First-principles data

HSE06 predicts that Au3Sn4 (C2/m) has a theoretical band gap of 0.00 eV.

r2SCAN predicts that BaMg2P2O8 (P-3) (under biaxial strain of -3% in the (0001) plane) has an electron effective mass of 0.52 electron masses.

r2SCAN gives MnIr2Sn4 (R-3m) (remark: not the ground state; doubtful: it relaxed to a cell whose proportions differ from the given one's by over 8%) a formation energy of -0.11 eV per atom.

PBEsol gives InGa2Al3P6 (R3) (using the InGa2Al3As6 cell parameters) a theoretical band gap of 1.09 eV.

HSE06 predicts that Cr7Si (Pm-3) has a theoretical band gap of 0.00 eV.

r2SCAN+D3(BJ) gives europium oxybromide (P4/nmm) a theoretical band gap of 0.00 eV.

optPBE-vdW predicts that C12H12Br12 (P-1) (remark: doubtful) has a hole mass (harmonic mean over directions) of 3.182 m_e.

r2SCAN gives TiGe (Cmmm) (using the TiSi cell parameters) (remark: without LO-TO splitting) a highest zone-center phonon of 322 cm⁻¹.

TASK gives Ti2Ni2In (P4/mbm) a density of states within about 0.2 eV of the Fermi level of 0.482 states/eV per atom.

r2SCAN predicts that PbHgSeTe (P3m1) (remark: doubtful: the gap is so narrow that the bands may be inverted) has a hole mass (harmonic mean over directions) of 0.392 m_e.

MEAM (force field) gives MnFe6Ni (Pmm2) a volume of 11.8 Å³ per atom.

HSE06 predicts that Hf3Zr3PtSb2 (P-62m) (remark: doubtful: it includes the strain energy of another functional's geometry) has a formation energy of -0.85 eV per atom.

MS2 predicts that MgMnSi (P4/nmm) has a density of states within about 0.2 eV of the Fermi level of 0.524 states/eV per atom, a spin polarisation near the Fermi level of -39.62 % and a largest spin moment on one atom of 2.287 μB.

WC predicts that Cd4ZnS5 (I-4m2) has a hole mass (harmonic mean over directions) of 0.310 m_e.

HSE06 gives SnPb7Se4Te4 (Pm) (under biaxial strain of -1.6% in the (010) plane) a theoretical smallest direct gap of 0.616 eV.

SevenNet-0 (machine-learned potential) gives Hg4Ag5 (I4/mmm) a lowest optical phonon at the zone centre (negative if imaginary) of 31.18 cm⁻¹.